DFT results

Rb2CdSbH (space group P21/m) / PBEsol / formation energy -0.30 eV/atom